1. amorphous InGaZnO4, O atom (bonded to 2 In and 2 Ga; 3.31 Å from the defect) at an O vacancy (charge 0; the missing O was bonded to 2 In, 1 Ga and 1 Zn; nearest metals In at 2.1 Å, Zn at 2.2 Å, In at 2.3 Å, Ga at 2.4 Å and Zn at 3.3 Å): r²SCAN (remark: not checked against measurements; a learned potential made the glass; with the core hole its sign may differ) initial-state contribution to the O 1s binding energy shift from the average over O atoms in the defect-free film 0.67 eV, O 1s binding energy shift in the initial-state approximation, relative to the same atom without the defect 0.10 eV